First-principles data

formula	space group	method	result
Ni2CaP4	I4/mmm	r2SCAN meta-GGA	magnetic moment 0.00 Bohr magnetons per atom
Cs2TeBr6	P-3m1	r2SCAN meta-GGA	r2SCAN electronic dielectric constant 3.98
Ta2YH6	I4/mmm	DFT (PBEsol)	mean atomic volume 8.6 Å^3/atom
ThLaP2	P4/mmm	DFT (PBEsol)	E_form -1.57 eV atom⁻¹